Crystal	Space group	Method	S K-edge linear dichroism [Mb]	Bethe-Salpeter exciton binding energy Eb of the first S 1s absorption peak [eV]
ordered Cd0.25Zn0.75S	P-43m	BSE on r²SCAN	0.00	-1.1
InSiS3	P-31m	BSE on r²SCAN	0.07	0.0